{"compound": "Si diffusion along a Σ9 symmetric tilt grain boundary in bcc Mo with (114) boundary plane and [11̄0] tilt axis", "method": "RPBE", "remark": "the same calculation in r2SCAN missed its lab check; may depend on the cell's width", "activation energy in the easiest direction minus the bulk value [eV]": -1.82, "Q_gb,min − Q_bulk + E_seg [eV]": -3.00}
{"compound": "diffusion of titanium along the Σ5 (210)[001] symmetrical tilt grain boundary in body-centered cubic tungsten", "method": "GGA-PBEsol", "remark": "the same calculation in r2SCAN missed its lab check; may depend on the cell's width", "activation energy in the easiest direction minus the bulk value [eV]": -2.33, "Q_gb,min − Q_bulk + E_seg [eV]": -2.33}
{"compound": "Si self-diffusion along the Σ19 (331)[1-10] symmetric tilt grain boundary in diamond-cubic Si", "system": "charge 0", "method": "DD-PBE0", "remark": "not checked against measurements; not relaxed in its magnetic state; its electronic state is unsure", "activation energy in the easiest direction minus the bulk value [eV]": -1.23}